Within r²SCAN, N_O-H complex near the a-Al2O3/a-InGaZnO4 interface (2.5 Å into the amorphous InGaZnO4 from interface 1) (remark: one site in one model; a metastable level in HSE06; the glass itself may hold the carrier; the passivant doesn't stay bonded at the defect; its depth differs with its charge; the same calculation in HSE06 missed its lab check) is found to have a thermodynamic transition level ε(+3/+2) relative to the valence band maximum of amorphous InGaZnO4 of 0.67 eV and a thermodynamic transition level ε(+2/+1) relative to the valence band maximum of amorphous InGaZnO4 of 0.86 eV.